compound, space group, case, functional, density of states within about 0.4 eV of the Fermi level [states/eV per atom]
orthorhombic Pd₃Au₁₃, Amm2, "neutral Au vacancy (site 3 of 7), 32-atom supercell", HISS, 0.216